Simulation summary

Formula & Space group & Theory & Mg phonon band center [1/cm] & Sn phonon band center [1/cm] & O phonon band center [1/cm] \\
\hline
MgSn2O3 & Pnma & DFT (r2SCAN) & 319 & 136 & 393 \\